formula & case & functional & remark & p-type Schottky barrier with polarisation pointing towards the interface [eV] \\
\hline
polar Pca2_1 ZrO₂(001) slab between the N faces of two MoN(0001) electrodes shorted together & single-domain slab with 8 cation planes, MoN in the NiAs structure strained to fit it, atomically abrupt interfaces, polarization measured from the cubic fluorite structure & r²SCAN+rVV10 & the same calculation in HSE06 missed its lab check; the electrode is strained by up to 7.6%; an electrode reconstructed & 1.05 \\